{"formula": "CrPSe3", "sg": "P2_1/m, No. 11", "xc": "r²SCAN+rVV10", "ΔH_f [eV per atom]": -0.45}
{"formula": "Pb2Mn3O8", "sg": "C2/m", "xc": "r²SCAN+U+rVV10", "ΔH_f [eV per atom]": -1.72}
{"formula": "LiEu4B3N6", "sg": "Im-3m, No. 229", "xc": "r²SCAN", "ΔH_f [eV per atom]": -1.28}
{"formula": "CuxAg1−xGaTe2 (x = 0.75)", "sg": "I-42d, No. 122", "case": "random alloy", "xc": "r²SCAN+rVV10", "ΔH_f [eV per atom]": -0.31}